[WC] Mg8Pt2Ni (110) surface (space group C2/m), 12.8-Å-thick slab: density of states N(E) averaged over approximately E_F ± 0.2 eV = 0.388 states/eV per atom
[DFT-HSE06] Au3Ag2Zn2 (001) surface (space group C2/m), 12.6-Å-thick slab (remark: doubtful): density of states N(E) averaged over approximately E_F ± 0.2 eV = 0.267 states/eV per atom